Crystal, Space group, Theory, Formation enthalpy [eV atom⁻¹]
GaLa₂Te, "P4/mmm, tetragonal", r²SCAN, -1.18